Calculated properties

## tetragonal Cs2ReBr5F (I4mm)
r2SCAN+rVV10 results
Re spin moment magnitude (with SOC): 1.30 μ_B

## monoclinic Ba3Th2PuN6 (C2/m)
r²SCAN results
Pu spin moment magnitude (with SOC): 3.50 μ_B
total ms (with SOC): 3.83 μB per formula unit

## monoclinic Ce5ThS6 (C2/m)
r²SCAN results
Ce spin moment magnitude (with SOC): 0.97 μ_B

## monoclinic YbO2 (C2/m)
r²SCAN results
Yb spin moment magnitude (with SOC): 0.84 μ_B

## orthorhombic RbLiAmO3 (Cmcm)
r²SCAN results
Am spin moment magnitude (with SOC): 4.53 μ_B
total ms (with SOC): 4.84 μB per formula unit

## Sc2TiPtN (P4/mmm)
r²SCAN results
Ti spin moment magnitude (with SOC): 0.27 μ_B

## orthorhombic CsEuInTe3 (Cmcm)
r2SCAN+rVV10 results
Eu spin moment magnitude (with SOC): 6.81 μ_B

## Tl2CoCl4 (P21/m)
r2SCAN+U+rVV10 results
Co spin moment magnitude (with SOC): 2.56 μ_B

## monoclinic Ti11Co4Pt9 (P2/m)
r²SCAN results
Co spin moment magnitude (with SOC): 0.46 μ_B
total ms (with SOC): 2.33 μB per formula unit

## monoclinic NaCrW2O8 (P2/c)
r2SCAN+U results
Cr spin moment magnitude (with SOC): 2.41 μ_B

## Na2Li2NiTeO6 (C2)
r2SCAN+U results
Ni spin moment magnitude (with SOC): 1.69 μ_B

## orthorhombic Fe2Pt3Cu2 (Cmmm)
r²SCAN results
Fe spin moment magnitude (with SOC): 3.27 μ_B
total ms (with SOC): 7.25 μB per formula unit